Simulation summary

hybrid DFT (HSE06) gives interstitial N in alpha-Al2O3 in R-3c (charge +2, spin 1/2, about C1 symmetry, nucleus: Al with 6 O at 1.79 to 2.13 Å, 2.91 Å from the atom with the most spin) (remark: a lower, rearranged state exists; the isotropic part lacks core polarization) a principal ²⁷Al hyperfine value (smallest in size) of 11.4 MHz, a principal ²⁷Al hyperfine value (middle in size) of 11.5 MHz and a principal ²⁷Al hyperfine value (largest in size) of 16.9 MHz. hybrid DFT (HSE06) gives As on N's site in wurtzite AlN in P63mc (charge +3, spin 1/2, about C1 symmetry, nucleus: Al with 3 N at 1.82 to 1.85 Å and 1 As at 2.51 Å, 2.51 Å from the atom with the most spin) (remark: the isotropic part lacks core polarization) a principal ²⁷Al hyperfine value (smallest in size) of 9.33 MHz, a principal ²⁷Al hyperfine value (middle in size) of -9.70 MHz and a principal ²⁷Al hyperfine value (largest in size) of -10.1 MHz.